Calculated properties

LAK on r²SCAN geometries predicts that an O atom (bonded to 3 In; to 4 In without the defect; 2.52 Å from the defect) at an O vacancy (charge 0; the missing O was bonded to 2 In, 1 Ga and 1 Zn; nearest metals Zn at 1.5 Å, Ga at 1.7 Å, In at 2.2 Å, In at 2.7 Å and In at 3.2 Å) in amorphous In-Ga-Zn oxide (In:Ga:Zn = 3:2:1) (remark: such values missed their lab check; a learned potential made the glass) has a NQCC C_Q for ¹⁷O of 3.90 MHz. rev-vdW-DF2 on r²SCAN+rVV10 geometries predicts that the reaction Al-O + HCl → Al-Cl + H-O of one molecule with one Al-O bond in amorphous Zr2Al2O7 (at one 1.83 Å bond picked as typical, with the attacked Al bonded to 4 O, and the leaving O to 3 Al and 1 Zr at angles of 92°, 101° and 110° to the bond) (remark: the same calculation in r2SCAN+rVV10 missed its lab check on reaction energies; a learned potential made the glass; other bonds change too; the search is unsure in glasses with a metal; the molecule falls apart with no barrier; the attacked bond doesn't fully break; includes a lasting rearrangement of the glass) has a reaction energy relative to the gas-phase molecule and the pristine glass (negative = exothermic) of 1.97 eV.